Calculated properties

| compound | symmetry | case | method | result |
|---|---|---|---|---|
| CuLiRbAs | P2$_1$/m, monoclinic | (001) biaxial strain, ε = +2% | HSE06 | largest Rb–ligand distance in the first coordination shell 4.389 Å; strain along the (001) plane normal -1.786 % |
| Rb3KCa2Pb2 | Pm, No. 6 | +1% biaxial strain in the (100) plane | r²SCAN | largest Rb–ligand distance in the first coordination shell 4.795 Å; strain along the (100) plane normal -0.930 % |
| RbNa5As2 | Immm | - | HSE06 | largest Rb–ligand distance in the first coordination shell 3.836 Å |
| ordered RbTe$_{0.75}$Se$_{0.25}$ | Pm, monoclinic | (001) biaxial strain, ε = +3% | HSE06 | largest Rb–ligand distance in the first coordination shell 4.505 Å; strain along the (001) plane normal -2.153 % |